DFT results

Crystal  Symmetry  Case  Functional  Remark  Result  observed
Ba1 Hg1 O2(100) surface  I4/mcm  -  r²SCAN  -  surface energy per unit area 0.52 J/m^2  -
Al1 Cu1 P4 Sn2  I-4  -  r2SCAN+rVV10  -  formation energy from the elements -0.27 eV atom⁻¹  -
Bi1 Cr1 Nd3 Tb3 Te1  P-6  double counting: fixed, bands: r2scan, kelvin: 600  r2SCAN+DMFT at 600 K with a fixed double counting, paramagnetic  4f levels left out; 4f moments left out  computed paramagnetic-phase band gap from dynamical mean-field theory 0.0 eV; DMFT persistent local moment 2.13 Bohr magnetons; DMFT local moment μ<sub>loc</sub> (instantaneous) 3.02 Bohr magnetons  -
PtSnO4  Pmc21  -  r²SCAN  -  modulus of rigidity 61 GPa; Young's modulus (Y) 151 GPa  -
Na3 Os2 Sb5  P1  -  r²SCAN  -  net magnetization 0.00 μ_B/atom  -
Co1 Pd1 Zn2  I4/mmm  -  r²SCAN  -  net magnetization 0.00 μ_B/atom  -
corundum-type indium oxide  R-3c  -  HSE06  -  computed minimum direct band gap 2.74 eV  In2O3 (Ia-3): band gap 2.89 eV
Hf1 N3 Ni1 Y1  C2/m  -  r²SCAN  -  crystallographic density D<sub>x</sub> 8.90 g/cc; E<sub>compound</sub> − E<sub>competing</sub> phases 22 meV per atom; cohesive energy per atom 6.29 eV atom⁻¹; Fermi-level density of states 0.11 per eV per atom  -